DFT results

transition state (TS) of the reaction SiCl(CH3)3(g) + SiH(OSiH3)3(g) → Si(CH3)3(Si(OSiH3)3)(g) + HCl(g), singlet path; second reactant: a molecular model of a hydride; surface modeled: silica by ωB97X-D3(BJ) → imaginary frequency magnitude 818 1/cm, bond length d_Si–H of the additional bond between the two reacting species 1.75 Å, Si-H MBO (additional reactant–reactant bond) 0.28, bond length d_Cl–Si of the additional bond between the two reacting species 3.19 Å, Cl-Si MBO (additional reactant–reactant bond) 0.16, sum of Hirshfeld atomic charges Σq over the fragment from reactant 1 -0.08 e